r2SCAN+rVV10 run on 2H-WSe2, point defect K_W (remark: this charge state isn't settled) finished: K–Se nearest-neighbour bond length for charge -1 = 2.76 angstrom, K off-site displacement, q = -1 = 0.10 angstrom